{"compound": "hexagonal delafossite ScCuO₂", "system": "substitutional Re on the Sc site (Re_Sc), x_Re = 12.5%", "method": "PBEsol+SOC", "remark": "doubtful: the moment doesn't fit the electron count, so bands are partly filled on this k-mesh", "calculated widest gap near the Fermi level [eV]": 0.617, "calculated gap between filled and empty levels [eV]": 0.000, "measured": "undoped ScCuO2 (phase not stated): band gap 3.5 eV"}
{"compound": "scheelite CaWO₄", "system": "substitutional Sn on the Ca site (Sn_Ca), 1 out of 8", "method": "optPBE-vdW", "calculated widest gap near the Fermi level [eV]": 3.223, "calculated gap between filled and empty levels [eV]": 3.223}